Relaxed structures from a DFT study of an adlayer of C2H5 on Al/Ru-terminated RuAl(110)

They can include metastable forms and reference structures, such as a clean host or a free molecule. Learned potentials proposed many of the starting structures, and made any amorphous part.

A slab (Al32C8H20Ru32), relaxed in rev-vdW-DF2 with the first 32 atoms held:
92
Lattice="10.3674 0 0 -3.4558 9.7744 0 0 0 25" pbc="T T F"
Ru 0.864 1.222 6
Al 3.456 1.222 6
Ru 6.048 1.222 6
Al 8.639 1.222 6
Al 0 3.665 6
Ru 2.592 3.665 6
Al 5.184 3.665 6
Ru 7.776 3.665 6
Ru -0.864 6.109 6
Al 1.728 6.109 6
Ru 4.32 6.109 6
Al 6.912 6.109 6
Al -1.728 8.553 6
Ru 0.864 8.553 6
Al 3.456 8.553 6
Ru 6.048 8.553 6
Al 0 0 8.116
Ru 2.592 0 8.116
Al 5.184 0 8.116
Ru 7.776 0 8.116
Ru -0.864 2.444 8.116
Al 1.728 2.444 8.116
Ru 4.32 2.444 8.116
Al 6.912 2.444 8.116
Al -1.728 4.887 8.116
Ru 0.864 4.887 8.116
Al 3.456 4.887 8.116
Ru 6.048 4.887 8.116
Ru -2.592 7.331 8.116
Al 0 7.331 8.116
Ru 2.592 7.331 8.116
Al 5.184 7.331 8.116
Ru 0.867 1.215 10.223
Al 3.456 1.213 10.249
Ru 6.055 1.22 10.193
Al 8.64 1.237 10.249
Al -0.015 3.645 10.243
Ru 2.586 3.663 10.192
Al 5.185 3.657 10.233
Ru 7.766 3.675 10.204
Ru -0.855 6.101 10.188
Al 1.735 6.115 10.245
Ru 4.316 6.112 10.202
Al 6.926 6.124 10.248
Al 3.449 8.544 10.242
Ru 0.859 8.554 10.196
Ru 6.05 8.552 10.212
Al -1.735 8.55 10.252
Al 1.656 2.494 12.245
Al 3.554 4.82 12.237
Al -1.676 4.87 12.245
Al -0.026 7.346 12.207
Al 5.11 7.403 12.244
Al 1.763 9.736 12.235
Al 6.851 2.496 12.283
Al -3.405 9.738 12.261
Ru 7.748 0.065 12.374
Ru 4.313 2.376 12.381
Ru 0.867 4.927 12.371
Ru 6.11 4.926 12.369
Ru 2.597 0.042 12.502
Ru 9.479 2.388 12.526
Ru 2.575 7.252 12.508
Ru 7.734 7.316 12.514
C 2.932 1.623 14.041
C 2.28 5.691 14.041
C 6.346 6.487 14.039
C 9.134 0.848 14.064
H 8.154 0.224 14.229
H 3.89 2.292 14.213
H -1.04 3.117 14.229
H 1.304 5.053 14.209
H 6.032 5.364 14.206
H -1.889 7.27 14.221
H 2.373 7.986 14.18
H -0.51 9.115 14.177
H 2.099 2.231 14.449
H 3.099 5.06 14.442
H 5.486 7.069 14.431
H 9.951 0.204 14.451
C 3.054 0.338 14.821
C 7.58 6.813 14.846
C 2.202 6.982 14.818
C 9.078 2.132 14.854
H 4.051 0.204 15.267
H 8.083 2.349 15.267
H 8.048 5.926 15.296
H 1.216 7.157 15.272
H 2.271 0.218 15.585
H -0.521 2.183 15.641
H 2.994 7.076 15.576
H 7.401 7.583 15.611

A slab (Al32C8H20Ru32), relaxed in rev-vdW-DF2 with the first 32 atoms held:
92
Lattice="10.3674 0 0 -3.4558 9.7744 0 0 0 25" pbc="T T F"
Ru 0.864 1.222 6
Al 3.456 1.222 6
Ru 6.048 1.222 6
Al 8.639 1.222 6
Al 0 3.665 6
Ru 2.592 3.665 6
Al 5.184 3.665 6
Ru 7.776 3.665 6
Ru -0.864 6.109 6
Al 1.728 6.109 6
Ru 4.32 6.109 6
Al 6.912 6.109 6
Al -1.728 8.553 6
Ru 0.864 8.553 6
Al 3.456 8.553 6
Ru 6.048 8.553 6
Al 0 0 8.116
Ru 2.592 0 8.116
Al 5.184 0 8.116
Ru 7.776 0 8.116
Ru -0.864 2.444 8.116
Al 1.728 2.444 8.116
Ru 4.32 2.444 8.116
Al 6.912 2.444 8.116
Al -1.728 4.887 8.116
Ru 0.864 4.887 8.116
Al 3.456 4.887 8.116
Ru 6.048 4.887 8.116
Ru -2.592 7.331 8.116
Al 0 7.331 8.116
Ru 2.592 7.331 8.116
Al 5.184 7.331 8.116
Ru 0.864 1.222 10.184
Al 3.463 1.231 10.243
Ru 6.047 1.222 10.22
Al 8.633 1.212 10.243
Al 0.004 3.667 10.248
Ru 2.591 3.665 10.203
Al 5.178 3.664 10.248
Ru 7.774 3.666 10.198
Ru -0.864 6.109 10.221
Al 1.721 6.1 10.243
Ru 4.32 6.109 10.185
Al 6.918 6.118 10.243
Al -1.732 8.551 10.248
Ru 0.865 8.552 10.198
Al 3.462 8.554 10.248
Ru 6.048 8.552 10.203
Al 5.104 0.047 12.249
Al 10.323 0.03 12.24
Al 1.773 2.413 12.24
Al 6.992 2.396 12.249
Al 3.412 4.918 12.24
Al 8.56 4.933 12.249
Al 0.08 7.285 12.249
Al 5.228 7.299 12.24
Ru -0.812 2.449 12.376
Ru 5.996 4.882 12.376
Ru 2.644 7.336 12.376
Ru -0.915 9.769 12.376
Ru 4.383 2.486 12.513
Ru 0.802 4.845 12.512
Ru -2.53 7.373 12.512
Ru 4.257 9.732 12.512
C 5.729 3.314 14.056
C -0.544 4.015 14.055
C -1.183 8.201 14.056
C 2.911 8.904 14.056
H 8.488 0.001 14.179
H 3.608 2.443 14.181
H -0.813 2.881 14.219
H 6 4.449 14.218
H 1.577 4.889 14.181
H 7.064 7.328 14.181
H 2.641 7.77 14.219
H -0.912 9.336 14.219
H 6.595 2.757 14.464
H -1.411 4.572 14.464
H -0.316 7.644 14.464
H 2.045 9.461 14.464
C 4.478 2.965 14.822
C 0.706 4.366 14.821
C -2.433 7.851 14.821
C 4.162 9.254 14.821
H 1.215 3.488 15.245
H 3.97 3.844 15.244
H 4.671 8.375 15.244
H -2.941 8.729 15.244
H 7.451 0.24 15.6
H 4.645 2.204 15.601
H 0.537 5.125 15.6
H -2.265 7.091 15.6

A slab (Al32C8H20Ru32), relaxed in rev-vdW-DF2 with the first 32 atoms held:
92
Lattice="10.3674 0 0 -3.4558 9.7744 0 0 0 25" pbc="T T F"
Ru 0.864 1.222 6
Al 3.456 1.222 6
Ru 6.048 1.222 6
Al 8.639 1.222 6
Al 0 3.665 6
Ru 2.592 3.665 6
Al 5.184 3.665 6
Ru 7.776 3.665 6
Ru -0.864 6.109 6
Al 1.728 6.109 6
Ru 4.32 6.109 6
Al 6.912 6.109 6
Al -1.728 8.553 6
Ru 0.864 8.553 6
Al 3.456 8.553 6
Ru 6.048 8.553 6
Al 0 0 8.116
Ru 2.592 0 8.116
Al 5.184 0 8.116
Ru 7.776 0 8.116
Ru -0.864 2.444 8.116
Al 1.728 2.444 8.116
Ru 4.32 2.444 8.116
Al 6.912 2.444 8.116
Al -1.728 4.887 8.116
Ru 0.864 4.887 8.116
Al 3.456 4.887 8.116
Ru 6.048 4.887 8.116
Ru -2.592 7.331 8.116
Al 0 7.331 8.116
Ru 2.592 7.331 8.116
Al 5.184 7.331 8.116
Ru 0.869 1.213 10.211
Al 3.447 1.212 10.246
Ru 6.043 1.226 10.193
Al 8.626 1.216 10.25
Al -0.009 3.663 10.232
Ru 2.592 3.665 10.185
Al 5.192 3.667 10.232
Ru 7.776 3.665 10.203
Ru -0.86 6.105 10.193
Al 1.737 6.118 10.246
Ru 4.315 6.118 10.211
Al 6.925 6.115 10.25
Ru 0.864 8.553 10.191
Ru 6.048 8.553 10.229
Al -1.735 8.55 10.251
Al 3.463 8.556 10.251
Al 1.621 2.504 12.236
Al 3.563 4.827 12.236
Al -0.021 7.35 12.201
Al 1.749 9.755 12.201
Al 6.832 2.47 12.278
Al -1.649 4.861 12.278
Al 5.132 7.373 12.26
Al -3.404 9.732 12.26
Ru 4.288 2.383 12.374
Ru 9.421 2.427 12.377
Ru 0.895 4.948 12.374
Ru 6.129 4.904 12.377
Ru 2.594 0.047 12.501
Ru 7.805 0.021 12.518
Ru 2.59 7.283 12.501
Ru 7.746 7.31 12.518
C 2.9 1.638 14.032
C 2.283 5.693 14.032
C 9.166 0.881 14.051
C 6.385 6.45 14.051
H 7.053 0.056 14.225
H 9.467 2.008 14.218
H 3.852 2.318 14.201
H 1.331 5.012 14.201
H 6.084 5.323 14.218
H -1.871 7.277 14.225
H 2.24 7.978 14.173
H -0.514 9.127 14.173
H 10.029 0.304 14.443
H 2.063 2.24 14.442
H 3.119 5.09 14.443
H 5.522 7.027 14.443
C 3.031 0.355 14.816
C 2.151 6.976 14.816
C 7.93 0.55 14.852
C 7.621 6.782 14.852
H 4.024 0.233 15.274
H 7.439 1.439 15.274
H 8.113 5.894 15.274
H 1.158 7.098 15.273
H 2.243 0.227 15.574
H 2.938 7.104 15.574
H 7.436 7.533 15.635
H 4.658 9.573 15.635

A slab (Al32C8H20Ru32), relaxed in rev-vdW-DF2 with the first 32 atoms held:
92
Lattice="10.3674 0 0 -3.4558 9.7744 0 0 0 25" pbc="T T F"
Ru 0.864 1.222 6
Al 3.456 1.222 6
Ru 6.048 1.222 6
Al 8.639 1.222 6
Al 0 3.665 6
Ru 2.592 3.665 6
Al 5.184 3.665 6
Ru 7.776 3.665 6
Ru -0.864 6.109 6
Al 1.728 6.109 6
Ru 4.32 6.109 6
Al 6.912 6.109 6
Al -1.728 8.553 6
Ru 0.864 8.553 6
Al 3.456 8.553 6
Ru 6.048 8.553 6
Al 0 0 8.116
Ru 2.592 0 8.116
Al 5.184 0 8.116
Ru 7.776 0 8.116
Ru -0.864 2.444 8.116
Al 1.728 2.444 8.116
Ru 4.32 2.444 8.116
Al 6.912 2.444 8.116
Al -1.728 4.887 8.116
Ru 0.864 4.887 8.116
Al 3.456 4.887 8.116
Ru 6.048 4.887 8.116
Ru -2.592 7.331 8.116
Al 0 7.331 8.116
Ru 2.592 7.331 8.116
Al 5.184 7.331 8.116
Ru 0.864 1.21 10.19
Al 3.454 1.234 10.245
Ru 6.041 1.225 10.213
Al 8.633 1.221 10.25
Ru 2.592 3.665 10.21
Ru 7.776 3.666 10.206
Ru -0.857 6.106 10.213
Al 1.729 6.097 10.245
Ru 4.319 6.12 10.189
Al 6.918 6.11 10.25
Al -1.743 8.543 10.24
Ru 0.864 8.553 10.171
Al 3.471 8.562 10.24
Ru 6.048 8.553 10.222
Al 0 3.671 10.252
Al 5.183 3.66 10.252
Al 1.67 2.466 12.234
Al 3.513 4.865 12.234
Al -0.057 7.386 12.209
Al 1.785 9.719 12.209
Al 6.863 2.484 12.282
Al -1.679 4.847 12.282
Al 5.117 7.373 12.257
Al -3.39 9.733 12.257
Ru 2.602 0.044 12.366
Ru 9.46 2.421 12.379
Ru 6.091 4.91 12.378
Ru 2.582 7.287 12.367
Ru 7.83 0.031 12.525
Ru 4.304 2.365 12.517
Ru 0.879 4.965 12.517
Ru 7.721 7.3 12.526
C 3.988 0.833 14.06
C 9.131 0.86 14.095
C 1.196 6.498 14.06
C 6.42 6.471 14.095
H 3.011 0.193 14.213
H 9.398 1.987 14.248
H 4.07 3.123 14.176
H 1.114 4.207 14.175
H 6.154 5.343 14.248
H 2.173 7.137 14.213
H -1.849 7.385 14.174
H 3.577 9.72 14.174
H 4.801 0.207 14.477
H 9.99 0.298 14.506
H 5.561 7.032 14.507
H 0.384 7.124 14.478
C 7.865 0.512 14.831
C 3.886 2.127 14.824
C 1.298 5.203 14.824
C 7.686 6.818 14.831
H 7.324 1.39 15.214
H 2.888 2.305 15.25
H 2.296 5.024 15.249
H 8.226 5.941 15.214
H 4.662 2.235 15.598
H 0.522 5.094 15.598
H 7.531 7.56 15.63
H 4.564 9.545 15.63

A slab (Al32C10H25Ru32), relaxed in rev-vdW-DF2 with the first 32 atoms held:
99
Lattice="10.3674 0 0 -3.4558 9.7744 0 0 0 25" pbc="T T F"
Ru 0.864 1.222 6
Al 3.456 1.222 6
Ru 6.048 1.222 6
Al 8.639 1.222 6
Al 0 3.665 6
Ru 2.592 3.665 6
Al 5.184 3.665 6
Ru 7.776 3.665 6
Ru -0.864 6.109 6
Al 1.728 6.109 6
Ru 4.32 6.109 6
Al 6.912 6.109 6
Al -1.728 8.553 6
Ru 0.864 8.553 6
Al 3.456 8.553 6
Ru 6.048 8.553 6
Al 0 0 8.116
Ru 2.592 0 8.116
Al 5.184 0 8.116
Ru 7.776 0 8.116
Ru -0.864 2.444 8.116
Al 1.728 2.444 8.116
Ru 4.32 2.444 8.116
Al 6.912 2.444 8.116
Al -1.728 4.887 8.116
Ru 0.864 4.887 8.116
Al 3.456 4.887 8.116
Ru 6.048 4.887 8.116
Ru -2.592 7.331 8.116
Al 0 7.331 8.116
Ru 2.592 7.331 8.116
Al 5.184 7.331 8.116
Ru 0.872 1.212 10.229
Ru 6.035 1.225 10.164
Al 8.637 1.215 10.235
Al 0.014 3.659 10.249
Ru 2.608 3.652 10.203
Al 5.204 3.699 10.239
Ru 7.79 3.676 10.19
Ru -0.888 6.106 10.203
Al 1.724 6.096 10.241
Ru 4.316 6.126 10.211
Al 6.907 6.104 10.243
Ru 0.868 8.548 10.208
Ru 6.048 8.546 10.222
Al 3.433 1.202 10.261
Al -1.729 8.559 10.258
Al 3.452 8.566 10.253
Al 5.172 0.056 12.2
Al 6.919 2.452 12.167
Al 3.461 4.925 12.237
Al -0.069 7.351 12.164
Al 5.116 7.371 12.232
Al -3.409 9.711 12.232
Al 1.7 2.471 12.312
Ru 4.366 2.519 12.324
Al -1.68 4.829 12.288
Ru 9.44 2.407 12.38
Ru 0.921 4.903 12.385
Ru 7.757 0.036 12.484
Ru 7.69 7.248 12.512
Ru 2.529 7.344 12.501
Ru 2.591 0.07 12.55
Ru 6.028 4.83 12.625
H 0.072 9.113 13.943
C 9.134 0.793 14.023
C 1.107 6.534 14.026
H 6.959 0.085 14.147
H 4.857 2.35 14.072
H -1.766 7.302 14.097
H 9.497 1.887 14.227
C 5.28 3.459 14.225
H 0.908 5.405 14.245
C 6.404 6.715 14.158
H 3.229 7.413 14.195
H 9.949 0.145 14.405
H 6.128 5.622 14.351
H 0.197 7.047 14.393
C 2.109 1.019 14.473
H 5.569 7.314 14.564
H 2.404 2.058 14.667
H 6.236 3.178 14.704
C 7.878 0.49 14.8
C 2.285 7.035 14.828
C 7.707 7.007 14.843
C 3.139 0.026 14.858
H 1.129 0.832 14.917
H 3.397 4.341 14.926
H 4.088 0.462 15.206
H 7.438 1.38 15.27
C 4.378 4.04 15.326
H 8.134 6.135 15.362
H 2.76 6.253 15.435
H -2.704 7.88 15.512
H 2.034 7.9 15.459
H 4.555 9.467 15.548
H -0.673 9.028 15.557
H 4.836 4.916 15.815
H 4.186 3.29 16.116

A slab (Al32C10H25Ru32), relaxed in rev-vdW-DF2 with the first 32 atoms held:
99
Lattice="10.3674 0 0 -3.4558 9.7744 0 0 0 25" pbc="T T F"
Ru 0.864 1.222 6
Al 3.456 1.222 6
Ru 6.048 1.222 6
Al 8.639 1.222 6
Al 0 3.665 6
Ru 2.592 3.665 6
Al 5.184 3.665 6
Ru 7.776 3.665 6
Ru -0.864 6.109 6
Al 1.728 6.109 6
Ru 4.32 6.109 6
Al 6.912 6.109 6
Al -1.728 8.553 6
Ru 0.864 8.553 6
Al 3.456 8.553 6
Ru 6.048 8.553 6
Al 0 0 8.116
Ru 2.592 0 8.116
Al 5.184 0 8.116
Ru 7.776 0 8.116
Ru -0.864 2.444 8.116
Al 1.728 2.444 8.116
Ru 4.32 2.444 8.116
Al 6.912 2.444 8.116
Al -1.728 4.887 8.116
Ru 0.864 4.887 8.116
Al 3.456 4.887 8.116
Ru 6.048 4.887 8.116
Ru -2.592 7.331 8.116
Al 0 7.331 8.116
Ru 2.592 7.331 8.116
Al 5.184 7.331 8.116
Ru 0.869 1.215 10.225
Ru 6.031 1.23 10.164
Al 8.636 1.209 10.234
Ru 2.612 3.652 10.205
Al 5.209 3.711 10.241
Ru 7.796 3.672 10.187
Ru -0.881 6.103 10.214
Al 1.714 6.088 10.241
Ru 4.308 6.132 10.209
Al 6.904 6.105 10.242
Ru 6.051 8.542 10.226
Ru 0.86 8.557 10.195
Al 3.462 8.575 10.247
Al 3.434 1.202 10.267
Al 0.018 3.673 10.26
Al -1.73 8.56 10.256
Al 5.183 0.039 12.204
Al 6.932 2.45 12.171
Al 3.448 4.915 12.24
Al -0.068 7.354 12.163
Al -3.413 9.71 12.233
Al 1.726 2.462 12.273
Ru 4.383 2.523 12.327
Al 8.655 4.83 12.285
Al 5.097 7.376 12.264
Ru 9.454 2.413 12.369
Ru 2.559 7.305 12.368
Ru 7.768 0.038 12.502
Ru 0.859 4.928 12.53
Ru 7.688 7.257 12.502
Ru 2.595 0.075 12.559
Ru 6.038 4.827 12.618
C 9.118 0.776 14.048
C 1.091 6.508 14.047
H 0.045 9.134 13.966
H 4.824 2.396 14.089
H -1.743 7.273 14.095
H 9.443 1.879 14.239
C 5.355 3.457 14.228
H 0.937 4.214 14.216
C 6.427 6.727 14.16
H 3.519 9.734 14.156
H 6.15 5.632 14.34
H 2.082 7.081 14.253
H 9.949 0.147 14.424
H 0.283 7.178 14.398
C 2.113 1.089 14.455
H 2.449 2.12 14.635
H 5.589 7.316 14.574
H 6.3 3.094 14.673
C 7.864 0.438 14.812
C 1.02 5.232 14.85
C 7.735 6.998 14.845
C 3.106 0.07 14.866
H 1.121 0.944 14.887
H 3.825 4.856 14.966
H 4.063 0.476 15.225
H 7.379 1.311 15.269
C 4.562 4.138 15.358
H 1.918 5.035 15.449
H 8.145 6.118 15.366
H 0.123 5.178 15.483
H -2.664 7.87 15.515
H -0.741 9.089 15.564
H 4.558 9.422 15.563
H 4.02 3.402 15.981
H 5.235 4.7 16.028

A slab (Al32C12H30Ru32), relaxed in rev-vdW-DF2 with the first 32 atoms held:
106
Lattice="10.3674 0 0 -3.4558 9.7744 0 0 0 25" pbc="T T F"
Ru 0.864 1.222 6
Al 3.456 1.222 6
Ru 6.048 1.222 6
Al 8.639 1.222 6
Al 0 3.665 6
Ru 2.592 3.665 6
Al 5.184 3.665 6
Ru 7.776 3.665 6
Ru -0.864 6.109 6
Al 1.728 6.109 6
Ru 4.32 6.109 6
Al 6.912 6.109 6
Al -1.728 8.553 6
Ru 0.864 8.553 6
Al 3.456 8.553 6
Ru 6.048 8.553 6
Al 0 0 8.116
Ru 2.592 0 8.116
Al 5.184 0 8.116
Ru 7.776 0 8.116
Ru -0.864 2.444 8.116
Al 1.728 2.444 8.116
Ru 4.32 2.444 8.116
Al 6.912 2.444 8.116
Al -1.728 4.887 8.116
Ru 0.864 4.887 8.116
Al 3.456 4.887 8.116
Ru 6.048 4.887 8.116
Ru -2.592 7.331 8.116
Al 0 7.331 8.116
Ru 2.592 7.331 8.116
Al 5.184 7.331 8.116
Ru 0.889 1.211 10.222
Al 3.467 1.247 10.226
Ru 6.066 1.197 10.183
Al 8.674 1.242 10.215
Al 5.172 3.642 10.242
Ru 2.57 3.682 10.195
Ru 7.766 3.664 10.217
Ru -0.839 6.098 10.222
Al 1.74 6.134 10.226
Ru 4.338 6.084 10.183
Al 6.946 6.129 10.216
Al 3.444 8.53 10.242
Ru 0.843 8.57 10.194
Ru 6.038 8.552 10.217
Al -0.015 3.627 10.284
Al -1.743 8.515 10.284
Al 5.094 0.067 12.249
Al 6.901 2.397 12.209
Al 8.634 4.858 12.217
Al 5.175 7.284 12.209
Al 6.908 9.745 12.218
Al 1.71 2.503 12.268
Al 3.365 4.954 12.25
Al -0.016 7.39 12.267
Ru 2.563 0.077 12.43
Ru 4.32 2.509 12.384
Ru 5.934 4.842 12.392
Ru 0.833 4.963 12.43
Ru 2.592 7.396 12.381
Ru 4.207 9.728 12.394
Ru 9.412 2.365 12.521
Ru 7.687 7.253 12.522
H 0 1.862 13.982
H -1.717 6.757 13.978
C 5.076 3.895 14.131
C 3.358 8.778 14.135
H 4.8 2.764 14.205
H 3.058 7.651 14.202
C 8.307 2.759 14.37
C 6.586 7.64 14.375
H 6.12 3.878 14.516
H 4.397 8.735 14.53
C 2.226 0.239 14.575
H 7.379 2.222 14.609
C 0.494 5.126 14.575
H 5.663 7.096 14.614
H 8.229 3.802 14.703
H 6.501 8.682 14.708
C 9.525 2.066 14.841
H 3.169 4.728 14.837
H -0.55 4.867 14.81
C 7.809 6.955 14.841
H 1.464 9.648 14.835
H -2.271 9.747 14.811
H 1.084 4.25 14.904
H -0.632 9.141 14.901
H 2.139 2.378 15.093
H 0.423 7.267 15.092
H 9.348 1.061 15.242
C 4.211 4.61 15.171
H 7.641 5.948 15.243
C 2.501 9.502 15.174
H 6.371 0.719 15.413
C 2.607 1.441 15.436
H 3.692 1.618 15.432
H 4.604 5.613 15.397
C 0.883 6.325 15.437
H 1.969 6.494 15.436
H -0.223 2.668 15.519
H -1.939 7.561 15.517
H 4.187 4.043 16.12
H 2.457 8.927 16.118
H 2.301 1.289 16.491
H 0.573 6.176 16.49

A slab (Al32C12H30Ru32), relaxed in rev-vdW-DF2 with the first 32 atoms held:
106
Lattice="10.3674 0 0 -3.4558 9.7744 0 0 0 25" pbc="T T F"
Ru 0.864 1.222 6
Al 3.456 1.222 6
Ru 6.048 1.222 6
Al 8.639 1.222 6
Al 0 3.665 6
Ru 2.592 3.665 6
Al 5.184 3.665 6
Ru 7.776 3.665 6
Ru -0.864 6.109 6
Al 1.728 6.109 6
Ru 4.32 6.109 6
Al 6.912 6.109 6
Al -1.728 8.553 6
Ru 0.864 8.553 6
Al 3.456 8.553 6
Ru 6.048 8.553 6
Al 0 0 8.116
Ru 2.592 0 8.116
Al 5.184 0 8.116
Ru 7.776 0 8.116
Ru -0.864 2.444 8.116
Al 1.728 2.444 8.116
Ru 4.32 2.444 8.116
Al 6.912 2.444 8.116
Al -1.728 4.887 8.116
Ru 0.864 4.887 8.116
Al 3.456 4.887 8.116
Ru 6.048 4.887 8.116
Ru -2.592 7.331 8.116
Al 0 7.331 8.116
Ru 2.592 7.331 8.116
Al 5.184 7.331 8.116
Ru 0.862 1.217 10.232
Ru 6.052 1.223 10.177
Al 8.639 1.219 10.216
Ru 2.594 3.655 10.172
Al 5.192 3.693 10.241
Ru 7.778 3.677 10.186
Ru -0.873 6.107 10.197
Ru 4.324 6.115 10.23
Al 6.909 6.124 10.229
Ru 0.863 8.54 10.227
Ru 6.044 8.56 10.218
Al 3.445 1.201 10.255
Al -0.006 3.647 10.25
Al 1.738 6.114 10.265
Al -1.723 8.551 10.268
Al 3.444 8.553 10.269
Al 5.171 0.032 12.192
Al 1.787 2.439 12.242
Al 6.959 2.474 12.167
Al 3.372 4.877 12.211
Al 8.59 4.893 12.216
Al 0.005 7.287 12.228
Al 5.126 7.408 12.204
Al -3.425 9.728 12.226
Ru 4.396 2.511 12.328
Ru 0.801 4.812 12.367
Ru 2.558 0.065 12.52
Ru 7.806 0.109 12.488
Ru 2.567 7.327 12.541
Ru 7.712 7.267 12.515
Ru -0.862 2.518 12.593
Ru 6.007 4.831 12.62
H 3.478 6.531 13.922
H -0.099 9.149 13.998
H 6.84 0.15 14.055
H 4.95 2.306 14.055
C 6.355 6.803 14.125
C 9.065 0.578 14.158
C 5.383 3.412 14.217
C -0.084 3.752 14.243
H 0.517 4.785 14.16
H -1.804 7.335 14.17
H 9.441 1.631 14.347
C 1.999 1.13 14.371
H 6.097 5.716 14.356
H 2.338 2.163 14.546
H 5.488 7.403 14.458
C 1.694 7.788 14.484
H 6.358 3.117 14.65
H 6.384 9.674 14.552
C 2.982 0.138 14.844
C 7.736 0.377 14.818
H 1.002 0.995 14.79
H 0.653 3.135 14.777
H 8.342 4.614 14.842
H 0.701 7.399 14.75
C 2.784 6.875 14.856
C 7.601 7.208 14.864
H 1.82 8.805 14.867
H 3.514 4.205 15.038
H 3.926 0.576 15.194
H 2.444 5.904 15.234
H 7.357 1.274 15.33
C -1.163 4.095 15.286
C 4.526 3.943 15.376
H -2.866 8.168 15.386
H 3.554 7.307 15.515
H 4.249 9.287 15.496
H 7.969 6.442 15.562
H -0.867 9.198 15.583
H 8.809 3.176 15.751
H 4.97 4.832 15.854
H -0.752 4.721 16.103
H 4.415 3.173 16.165

A slab (Al32C12H30Ru32), relaxed in rev-vdW-DF2 with the first 32 atoms held:
106
Lattice="10.3674 0 0 -3.4558 9.7744 0 0 0 25" pbc="T T F"
Ru 0.864 1.222 6
Al 3.456 1.222 6
Ru 6.048 1.222 6
Al 8.639 1.222 6
Al 0 3.665 6
Ru 2.592 3.665 6
Al 5.184 3.665 6
Ru 7.776 3.665 6
Ru -0.864 6.109 6
Al 1.728 6.109 6
Ru 4.32 6.109 6
Al 6.912 6.109 6
Al -1.728 8.553 6
Ru 0.864 8.553 6
Al 3.456 8.553 6
Ru 6.048 8.553 6
Al 0 0 8.116
Ru 2.592 0 8.116
Al 5.184 0 8.116
Ru 7.776 0 8.116
Ru -0.864 2.444 8.116
Al 1.728 2.444 8.116
Ru 4.32 2.444 8.116
Al 6.912 2.444 8.116
Al -1.728 4.887 8.116
Ru 0.864 4.887 8.116
Al 3.456 4.887 8.116
Ru 6.048 4.887 8.116
Ru -2.592 7.331 8.116
Al 0 7.331 8.116
Ru 2.592 7.331 8.116
Al 5.184 7.331 8.116
Ru 0.866 1.23 10.208
Al 3.45 1.224 10.234
Ru 6.027 1.214 10.206
Al 8.628 1.2 10.217
Al -0.002 3.699 10.246
Ru 2.588 3.662 10.215
Al 5.168 3.656 10.241
Ru 7.79 3.664 10.175
Ru -0.878 6.123 10.208
Al 1.711 6.107 10.194
Ru 4.316 6.109 10.217
Al 6.902 6.103 10.228
Ru 6.055 8.547 10.215
Ru 0.875 8.561 10.229
Al -1.705 8.579 10.252
Al 3.482 8.557 10.271
Al 6.902 2.422 12.183
Al 1.614 2.522 12.234
Al -3.363 9.696 12.228
Ru 9.418 2.435 12.299
Ru 6.004 4.841 12.332
Al 3.409 4.888 12.271
Al 8.621 4.858 12.304
Al 5.203 7.303 12.31
Al 0.004 7.376 12.278
Al 1.788 9.763 12.279
Ru -2.555 7.271 12.393
Ru 2.589 7.293 12.418
Ru 7.867 0.019 12.486
Ru 2.638 0.128 12.492
Ru 0.834 4.941 12.474
Ru 4.38 2.489 12.591
C 9.264 0.877 13.972
C 2.608 1.612 14.068
H 9.533 2.004 14.111
H 6.255 4.473 14.09
H 7.142 0.098 14.202
C 5.497 3.557 14.211
H -0.632 9.138 14.184
H 3.557 2.207 14.29
H 10.152 0.34 14.364
H 1.782 2.27 14.405
C -2.262 6.899 14.54
H 6.214 2.814 14.609
C 0.675 4.82 14.64
C 2.883 7.336 14.582
H 8.259 5.825 14.734
C 2.64 0.328 14.846
C 8.061 0.53 14.809
H 3.922 7.601 14.826
H 1.727 4.677 14.942
H 0.434 5.873 14.853
H 2.747 6.29 14.882
H -1.335 7.381 14.894
H 3.808 4.668 15.091
H -1.25 3.912 15.217
H 6.006 6.843 15.16
H 1.976 9.254 15.154
H 7.615 1.408 15.299
H 0.892 7.858 15.3
H 6.757 8.437 15.345
H 1.708 0.113 15.384
C 4.64 4.02 15.402
C 6.945 7.355 15.423
C 1.937 8.184 15.419
H 3.496 0.264 15.531
C -0.195 3.944 15.536
H 4.8 9.514 15.548
H 0.161 2.901 15.583
H 4.214 3.165 15.952
H 5.249 4.598 16.12
H 7.151 7.144 16.492
H 2.178 8.105 16.498
H -0.179 4.326 16.574
